Simulation summary

PBEsol+DMFT run on Hf2TiCr2N5 (R-3m), neutral titanium-site vacancy, calculated in a cell of 40 atoms finished: highest long-lived on-site d-electron moment in the paramagnetic (PM) phase = 2.683 Bohr magnetons, instantaneous d-shell moment (maximum over sites) = 2.963 Bohr magnetons
HLE16 run on CsCl2 (C2/m), (010) surface, 11.8 Å thick layer finished: ionization potential = 6.77 eV
HISS run on InHgPSe (R3m), (11-20) surface, 6.3 Å thick layer finished: calculated bandgap = 2.01 eV
DFT-PBEsol run on B2 PdAl (Pm-3m), Hf substituting for Pd, 12.5% Hf finished: average DOS within approximately ±0.4 eV of the Fermi level = 0.329 states/eV per atom
r²SCAN+SOC run on Mg3Si2 (P4/mbm), neutral native magnesium interstitial, 40-atom cell, Si-rich growth conditions (remark: doubtful: it includes the strain energy of another functional's geometry) finished: ΔE_f = 1.81 eV
evGW0@r²SCAN run on ZrRb2Br6 (Fm-3m), (111) surface, 12.3 Å thick layer finished: calculated bandgap = 6.24 eV
DFT-r2SCAN run on Ga4CuY5 (P4/mmm), (101) surface, 6.8 Å thick layer finished: average nearest-neighbour interatomic distance = 2.873 Å, separation of the film's two opposite outermost atomic planes = 5.883 Å, shortest interatomic contact = 2.512 Å
DFT-r2SCAN run on TiWHf2C4 (R3m) finished: lattice parameter along the a axis = 3.177 Å, lattice parameter c = 31.04 Å